diffusion Monte Carlo on cohesion (with LDA's fixed nodes, against r²SCAN) predicts that K6Si2OS6 (P21/c) has a cohesive energy correction ΔE<sub>coh</sub> from diffusion quantum Monte Carlo of 0.02 eV/atom.
r²SCAN predicts that the (10-1) face of Ag<sub>2</sub>MgGeO<sub>4</sub> (Pc, no. 7) (remark: may be polar) has a surface energy σ of 0.91 J/m2.
r²SCAN gives Gd<sub>3</sub>Os (Pnma, no. 62) a B<sub>0</sub> of 62 GPa.
r²SCAN predicts that AsTeSe<sub>2</sub> (P1, no. 1) has a V/N of 36.7 Å3/atom.